- HgSi$_{2}$O$_{4}$ [#191]: r²SCAN+rVV10 magnetic moment 0.00 μB per atom
- Li$_{2}$Mg$_{3}$Te$_{4}$ [#215]: HSEsol magnetic moment 0.00 μB per atom